[PBE0-D3(BJ)] gas-phase reaction In(Me-amd)3 → In(Me-amd)2 + Me-amd, Me-amd: N,N'-dimethylacetamidinato (remark: not checked against measurements): enthalpy of bond dissociation at 298 K = 309.1 kJ mol⁻¹, ΔrS(298 K, 1 bar) = 199 J/(mol K)